Calculated properties

With PET-MAD-S 1.6+D3(BJ) (machine-learned potential), we obtain for Rh3P3I5F in P31m an energy of formation of -0.64 eV per atom.